| compound | system | functional | remark | result |
|---|---|---|---|---|
| amorphous Ga-Zn oxide (Ga:Zn = 5:1) | Zn atom (neighbours O at 1.96, 1.98, 2.01 and 2.03 Å; nearest metal Zn at 3.06 Å; 2.44 Å from the defect) at interstitial H (charge 0; as unbonded H; nearest metals Zn at 2.4 Å, Ga at 2.6 Å, Ga at 2.7 Å, Ga at 2.7 Å and Ga at 2.8 Å) | HSE06 on r2SCAN geometries | a learned potential made the glass; this form is never the stable one in HSE06 | s contribution to the local spin moment in the PAW sphere -0.003 electrons; on-site p spin magnetisation within the PAW radius -0.003 electrons; d-projected spin population within the atomic PAW sphere 0.002 electrons |
| amorphous In-Ga-Zn oxide (In:Ga:Zn = 5:1:6) | O atom (neighbours Zn at 1.99 Å (which has 4 O), Zn at 2.00 Å (5 O), Zn at 2.02 Å (5 O), In at 2.09 Å (2 O); 3.21 Å from the defect) at an O vacancy holding one H (charge 0; as H on metal; the missing O was bonded to 2 In and 2 Zn; nearest metals In at 1.6 Å, In at 2.1 Å, Zn at 2.3 Å, Zn at 3.1 Å and Zn at 3.5 Å) | LAK on r2SCAN geometries | a learned potential made the glass; it may ionize in a larger cell; this form is never the stable one in HSE06 | s contribution to the local spin moment in the PAW sphere 0.005 electrons; on-site p spin magnetisation within the PAW radius 0.061 electrons |
| amorphous In-Ga-O with In:Ga = 1:2 | Ga atom (neighbours O at 1.81, 1.85, 1.98 and 1.98 Å; nearest metal In at 2.90 Å; 4.48 Å from the defect) at an O vacancy holding one H (charge 0; as H on metal; the missing O was bonded to 1 In and 2 Ga; nearest metals Ga at 1.7 Å, Ga at 1.9 Å, Ga at 3.0 Å, Ga at 3.2 Å and In at 3.3 Å) | LAK on r2SCAN geometries | a learned potential made the glass; it may ionize in a larger cell; this form is never the stable one in HSE06 | s contribution to the local spin moment in the PAW sphere 0.058 electrons; on-site p spin magnetisation within the PAW radius 0.065 electrons; d-projected spin population within the atomic PAW sphere 0.013 electrons |
| amorphous In-Zn-O with In:Zn = 2:1 | H atom (neighbours In at 1.82 Å (which has 4 O), In at 2.01 Å (5 O); nearest O at 2.74 and 2.82 Å) at an O vacancy holding one H (charge 0; as H on metal; the missing O was bonded to 3 In; nearest metals In at 2.1 Å, In at 2.2 Å, In at 2.8 Å, In at 2.9 Å and In at 3.5 Å) | r²SCAN | a learned potential made the glass; the structure isn't a minimum in HSE06; this form is never the stable one in HSE06 | s contribution to the local spin moment in the PAW sphere 0.008 electrons |